Simulation summary

r2SCAN gives the (10-1) surface plane of Hf₆N₅ in C2/m, #12 a surface energy of 1.67 J/m2. r2SCAN gives the (111) surface of Li2AuGa in F-43m a surface energy of 0.73 J/m2. r2SCAN predicts that the (010) surface plane of RbCu₂VS₄ in Ama2, #40 has a surface energy of 0.15 J/m2. r2SCAN gives the (102) surface plane of YAgF₄ in P4/mmm, #123 a surface energy of 0.52 J/m2. r²SCAN+rVV10 gives the (105) surface plane of Sn₄SbTe₃ in I4/mmm, #139 a surface energy of 0.41 J/m2. PBEsol predicts that the (20-21) surface of TiS in P63/mmc has a surface energy of 1.48 J/m2. r2SCAN gives the (110) surface plane of Ta₅V in Cmmm, #65 a surface energy of 2.76 J/m2. r2SCAN gives the (010) surface plane of M'-GdTaO₄ a surface energy of 0.81 J/m2. r²SCAN+rVV10 predicts that the (101) surface plane of Ca₄TiN₄ in P-1, #2 has a surface energy of 1.26 J/m2. r²SCAN+rVV10 predicts that the (010) surface of GeBrF3 in Cmc21 has a surface energy of 0.11 J/m2. r²SCAN+rVV10 gives the (103) surface of Zr2Zn in I4/mmm a surface energy of 1.87 J/m2. r2SCAN gives the (101) surface plane of AgCuHgSiTe₄ in I-4, #82 (remark: may be polar) a surface energy of 0.41 J/m2. r²SCAN+rVV10 predicts that the (10-11) surface of Pd25Ge9 in P-3 has a surface energy of 1.77 J/m2. r2SCAN predicts that the (110) surface plane of Nb₆AlSn in Pm-3, #200 has a surface energy of 2.22 J/m2. r2SCAN predicts that the (001) surface plane of PrInO₃ perovskite has a surface energy of 1.33 J/m2. r²SCAN+rVV10 predicts that the (010) surface of SrLaMgTaO6 in Pc has a surface energy of 1.59 J/m2. r2SCAN gives the (101) surface of BaSr2Au2 in P21/m a surface energy of 0.48 J/m2. r2SCAN predicts that the (211) surface plane of L10 MnPd in P4/mmm, #123 has a surface energy of 1.86 J/m2. r2SCAN gives the (211) surface plane of CoSn₂ in I4/mcm, #140 a surface energy of 0.78 J/m2. r²SCAN+rVV10 gives the (0001) surface plane of GeP₂Se₆ in R3, #146 a surface energy of 0.15 J/m2. r2SCAN predicts that the (001) surface plane of HoScOs in Pnma, #62 has a surface energy of 1.41 J/m2. LDA predicts that the (111) surface plane of Ti₂NbBi in P4₂/mmc, #131 has a surface energy of 1.68 J/m2. r2SCAN gives the (110) surface plane of tetragonal perovskite PbVO₃ a surface energy of 0.74 J/m2. r2SCAN predicts that the (11-20) surface of LaNi4Cu in P-6m2 has a surface energy of 1.79 J/m2.